r2SCAN gives KAu₂Cd₄ [I4/mmm] a formation energy per atom of -0.14 eV/atom.
r2SCAN gives AgMg₂GaS₄ [Pmn2₁] a formation energy per atom of -1.14 eV/atom.
HSE06+D3 gives Sn₂Sb₂Se₅ [P-3m1] a formation energy per atom of -0.35 eV/atom. When Sn2Sb2Se5 (phase not stated) is measured, the formation enthalpy is -338.6 kJ/mol (298 K, EMF).
r2SCAN+rVV10 predicts that CsAsBr₄ [P2₁/c] has a formation energy per atom of -1.00 eV/atom.